First-principles data

tetragonal zirconium(IV) silicate in I4_1/amd, no. 141, (110) face, 7.0 Å thin film by MACE-MPA-0 (machine-learned potential) -> E_surf 1.11 J/m^2
rock-salt gallium mononitride in Fm-3m, no. 225, (001) face, 6.3 Å thin film by DFT-PBE (remark: doubtful: it includes the strain energy of another functional's geometry) -> E_surf 0.82 J/m^2
monoclinic PdNiGeSi in P2_1/m, no. 11, (010) face, 3.4 Å thin film by SevenNet-0 (machine-learned potential) -> E_surf 0.93 J/m^2
B1 tantalum(IV) carbide, (110) face, 7.9 Å thin film by DFT-PBEsol (remark: doubtful: it includes the strain energy of another functional's geometry) -> E_surf 3.67 J/m^2; vs experiment: TaC (phase not stated): mean surface energy = 1.29 J/m² (1373 K)